Simulation summary

r2SCAN run on Fe2La7Li2NaO16 (Cm) finished: bulk modulus B0 = 132 GPa
r2SCAN run on GaNi3Mn (C2/c) finished: bulk modulus B0 = 174 GPa
r2SCAN run on Nd7Pt3 (P63mc) finished: bulk modulus B0 = 55 GPa
r2SCAN+rVV10 run on Cd3BeTe4 (I-42m) finished: bulk modulus B0 = 47 GPa